DFT results

At the DFT-r2SCAN level, the (10-14) surface of KScTe2 (R-3m) shows a specific surface energy of 0.26 J/m^2.
At the DFT-r2SCAN level, Nb$_{3}$Ag$_{2}$TeS$_{6}$ (Amm2) shows an average volume per atom of 19.8 Å³ per atom.
At the DFT-r2SCAN level, AgCs$_{5}$O$_{2}$Te (P4/mmm) shows an average volume per atom of 39.2 Å³ per atom.
According to r2SCAN+U, SrFe$_{2}$P$_{4}$O$_{14}$ (P-1) has a density ρ of 3.52 g/cc and an energy relative to the most stable decomposition products of -20 meV/atom.